First-principles data

At the PBE level, MnNiAl (P63/mmc) (+2% uniaxial strain along [1-100], other dimensions held) shows a mean nearest-neighbour distance of 2.459 angstrom, a minimum distance from Ni to its nearest neighbors of 2.405 angstrom and a maximum distance from Ni to its first-shell neighbors of 2.767 angstrom.
At the PBEsol level, PbSrTiSnO6 (P4/mmm) (on the lattice of PbSrHfSnO6) shows a mean nearest-neighbour distance of 2.186 angstrom and a mean bond length between the Ti site and its 6 nearest neighbours of 2.018 angstrom.
At the PBEsol level, cubic BaZrO3 (Pm-3m) (+2.4% uniaxial strain along [001], other dimensions held) shows a mean nearest-neighbour distance of 2.279 angstrom, a minimum distance from Zr to its nearest neighbors of 2.095 angstrom and a maximum distance from Zr to its first-shell neighbors of 2.146 angstrom.
According to PBE+D3(BJ), ordered MoVS3.5Te0.5 (P3m1) (+2% biaxial strain in the (0001) plane, other dimensions held) has a mean nearest-neighbour distance of 2.417 angstrom, a minimum distance from Mo to its nearest neighbors of 2.391 angstrom and a maximum distance from Mo to its first-shell neighbors of 2.424 angstrom.
According to PBEsol, PbCdSSe (Pmm2) (on the lattice of HgCdSSe) has a mean nearest-neighbour distance of 2.512 angstrom and a mean bond length between the Pb site and its 4 nearest neighbours of 2.728 angstrom.
According to PBEsol, ScNbNi2 (Pm) (+2.4% uniaxial strain along [100], other dimensions held) has a mean nearest-neighbour distance of 2.591 angstrom, a minimum distance from Sc to its nearest neighbors of 2.595 angstrom and a maximum distance from Sc to its first-shell neighbors of 2.691 angstrom.
According to r2SCAN, In3As2Sb (P1) (+2.25% biaxial strain in the (010) plane, other dimensions held) has a mean nearest-neighbour distance of 2.718 angstrom, a minimum distance from In to its nearest neighbors of 2.684 angstrom and a maximum distance from In to its first-shell neighbors of 2.872 angstrom.
At the PBE+D3(BJ) level, TlGaSSe (P-6m2) (+2% uniaxial strain along [1-100], other dimensions held) shows a mean nearest-neighbour distance of 2.542 angstrom, a minimum distance from Se to its nearest neighbors of 2.517 angstrom and a maximum distance from Se to its first-shell neighbors of 2.532 angstrom.
According to r2SCAN, β-YPS (+3% uniaxial strain along [001], other dimensions held) has a mean nearest-neighbour distance of 1.752 angstrom, a minimum distance from O to its nearest neighbors of 1.634 angstrom and a maximum distance from O to its first-shell neighbors of 1.644 angstrom.
At the PBE level, an atomically thin sheet of GeBi2Te4 (+3% biaxial strain in its plane) shows a mean nearest-neighbour distance of 3.067 angstrom, a geometric thickness (center to center of the outermost atoms) of 11.02 angstrom, a minimum distance from Te to its nearest neighbors of 2.897 angstrom and a maximum distance from Te to its first-shell neighbors of 3.377 angstrom.
At the PBE level, ZrMo3Fe3Ge6 (Cmm2) (+3.6% shear strain between [010] and [100]) (remark: not the ground state) shows a mean nearest-neighbour distance of 2.603 angstrom, a minimum distance from Ge to its nearest neighbors of 2.544 angstrom and a maximum distance from Ge to its first-shell neighbors of 2.892 angstrom.
According to r2SCAN, ThGa (Cmcm) (on the lattice of ThAl) has a mean nearest-neighbour distance of 2.921 angstrom and a mean bond length between the Ga site and its 2 nearest neighbours of 2.674 angstrom.